Simulation summary

Compound, Symmetry, Theory, Remark, Formation energy [eV/atom], experimental value
ScPt₂Pb, "Cmcm, orthorhombic", HSE06, -, -0.9, -
SnTiPt₂Se₈, "P2/m, monoclinic", r2SCAN+rVV10, -, -0.6, -
Cs2SrBe2F8, R-3m, optPBE-vdW, doubtful: it includes the strain energy of another functional's geometry, -3.5, -
Pd₆AlSn, "Amm2, orthorhombic", HSE06, doubtful: it includes the strain energy of another functional's geometry, -0.7, -
CuZnS₂, "P3m1, trigonal", r2SCAN, -, -0.6, -
Mn₂O₃ (manganese(III) oxide), "Ia3̄, cubic", LDA, -, -1.8, "formation enthalpy -956.9 kJ/mol, or -1.9835 eV/atom (bixbyite, 298 K)"
SrCdS2O8, R-3, SevenNet-l3i5 (machine-learned potential), -, -1.8, -
HfTaMo₂Ge₂, "P4mm, tetragonal", PET-OMAD-S (machine-learned potential), -, -0.4, -
Sc₂AsSb, "P4/mmm, tetragonal", TM, -, -1.1, -
LiIBr₂, "P6₃/mmc, hexagonal", WC, -, -1.0, -
HfPdMnGa, "F4̄3m, cubic", PBEsol, -, -0.4, -
Ni₃Au₂AgGa₂, "Amm2, orthorhombic", PBEsol, -, -0.1, -